First-principles data

According to DFT (r2SCAN), Pb$_7$Ti$_3$O$_{20}$ [No. 65] has a high-frequency relative permittivity of 6.65, a lowest zone-centre optical mode frequency of 44 cm-1, a highest optical phonon frequency for q → 0 including the nonanalytic term of 697 cm-1 and an average polar-mode frequency ⟨ω⟩ of 151 cm-1.